Computed values

Q: What does ωB97X-D3(BJ) give for gaseous RuO2Cl2⁻ (doublet, anion of: dichlorodioxoruthenium)?
A: The Ru partial atomic charge (Hirshfeld) is 0.55 e, the Hirshfeld charge q(O) per atom is -0.42 e, the Hirshfeld charge q(Cl) per atom is -0.35 e, the Hirshfeld spin density on Ru is 0.46, the Hirshfeld spin population on each O atom is 0.29 and the Hirshfeld spin population on each Cl atom is -0.01.

Q: What does ωB97X-D3(BJ) give for gaseous RuOCl (name: chlorooxoruthenium) (remark: a ground state's spin is unsure)?
A: The Ru partial atomic charge (Hirshfeld) is 0.57 e, the O partial atomic charge (Hirshfeld) is -0.31 e, the Cl partial atomic charge (Hirshfeld) is -0.26 e, the Hirshfeld spin density on Ru is 2.39, the Hirshfeld spin density on O is 0.52 and the Hirshfeld spin density on Cl is 0.09.

Q: What does ωB97X-D3(BJ) give for gaseous RuCl (name: ruthenium monochloride)?
A: The Ru partial atomic charge (Hirshfeld) is 0.36 e, the Cl partial atomic charge (Hirshfeld) is -0.36 e, the Hirshfeld spin density on Ru is 2.89 and the Hirshfeld spin density on Cl is 0.11.

Q: What does ωB97X-D3(BJ) give for gaseous Ru(allyl)I(CO)⁻ (doublet, anion of: (allyl)(carbonyl)iodoruthenium)?
A: The Ru partial atomic charge (Hirshfeld) is 0.20 e, the Hirshfeld charge of the allyl group is -0.41 e, the I partial atomic charge (Hirshfeld) is -0.50 e, the Hirshfeld charge on the CO ligand is -0.29 e, the Hirshfeld spin density on Ru is 0.99 and the Hirshfeld spin population on the allyl ligand is 0.03.